Within AM05, RhPtAs in F-43m, #216 is found to have an E_form of -0.29 eV atom⁻¹. Within HSE06 hybrid DFT, Ti2InN in R-3m is found to have an E_form of -1.12 eV atom⁻¹. BSi2P in I-42d, #122 was studied in MACE-MPA-0 (machine-learned potential), where its E_form equals -0.12 eV atom⁻¹. MgB2Se4 in I4/m was studied in PET-OMat-S+D3(BJ) (machine-learned potential), where its E_form equals -0.35 eV atom⁻¹. Within AM05, TaNb2Pt3Al6 in Cmmm is found to have an E_form of -0.62 eV atom⁻¹. HfV2C2 in R-3m, #166 was studied in AM05, where its E_form equals -0.59 eV atom⁻¹. Lu2S3 in P21/m was studied in PET-MAD-S 1.6 (machine-learned potential), where its E_form equals -2.31 eV atom⁻¹. Within HSE06+D3(BJ), AuAlS2 in Pccm, #49 (remark: doubtful: it includes the strain energy of another functional's geometry) is found to have an E_form of -0.80 eV atom⁻¹. Within revTPSS, ZnPSe in Pmn21 (remark: doubtful: it includes the strain energy of another functional's geometry) is found to have an E_form of -0.08 eV atom⁻¹. Within MACE-MPA-0 (machine-learned potential), NbZrMo4 in F-43m, #216 is found to have an E_form of -0.06 eV atom⁻¹. InPtPd2 in P4/mmm, #123 was studied in DFT (PBEsol), where its E_form equals -0.42 eV atom⁻¹. ScHf4N4 in I4/m was studied in HSE06 hybrid DFT, where its E_form equals -1.65 eV atom⁻¹. SiBiSe3 in R-3, #148 was studied in PET-OMat-S+D3(BJ) (machine-learned potential), where its E_form equals -0.40 eV atom⁻¹. PdCuZn2 in P4/mmm, #123 was studied in rev-vdW-DF2, where its E_form equals -0.31 eV atom⁻¹. Within PET-OMAD-S (machine-learned potential), CaAg2La in Fm-3m, #225 is found to have an E_form of -0.29 eV atom⁻¹. Ge9Si in R3m, #160 was studied in DFT-LDA, where its E_form equals 0.01 eV atom⁻¹.